DFT results

formula	space group	case	method	result
cubic CoNiAl2	Fm-3m	palladium atom occupying a cobalt lattice site (PdCo), 1 in 8	DFT (r2SCAN)	DOS within ~0.4 eV of E_F 0.279 states/eV per atom; spin polarization near E_F 7.31 %; net μ_spin per cell 9.261 Bohr magnetons; largest on-site spin moment 1.173 Bohr magnetons
orthorhombic PtSi	Pnma	arsenic atom occupying a silicon lattice site (AsSi), 1 in 16	DFT (r2SCAN)	DOS within ~0.4 eV of E_F 0.255 states/eV per atom